{"compound": "CdZn4O5", "space_group": "Cm, No. 8", "method": "GGA-PBEsol", "minimum first-shell distance around Zn [Å]": 1.957, "d_max from Zn to its first coordination shell [Å]": 1.987}
{"compound": "Tl2ZnTiS4", "space_group": "C2/m, No. 12", "method": "GGA-PBE", "minimum first-shell distance around Zn [Å]": 2.450, "d_max from Zn to its first coordination shell [Å]": 2.450}
{"compound": "MgZnSi2N4", "space_group": "Pc", "method": "GGA-PBE", "minimum first-shell distance around Zn [Å]": 2.066, "d_max from Zn to its first coordination shell [Å]": 2.100}
{"compound": "MgZnO2", "space_group": "Cm, No. 8", "method": "GGA-PBE", "minimum first-shell distance around Zn [Å]": 1.994, "d_max from Zn to its first coordination shell [Å]": 2.022}
{"compound": "ZnNSe3", "space_group": "C2/m, No. 12", "method": "PBE+D3(BJ)", "minimum first-shell distance around Zn [Å]": 2.624, "d_max from Zn to its first coordination shell [Å]": 2.636}
{"compound": "MgCd3Zn2O6", "space_group": "Cm, No. 8", "method": "GGA-PBE", "minimum first-shell distance around Zn [Å]": 1.976, "d_max from Zn to its first coordination shell [Å]": 2.035}
{"compound": "Sr6Ru2ZnO12", "space_group": "C2/m, No. 12", "method": "GGA-PBE", "minimum first-shell distance around Zn [Å]": 2.073, "d_max from Zn to its first coordination shell [Å]": 2.116}
{"compound": "ZnGeN2", "space_group": "P2_1/c, No. 14", "method": "GGA-PBEsol", "minimum first-shell distance around Zn [Å]": 1.976, "d_max from Zn to its first coordination shell [Å]": 2.065}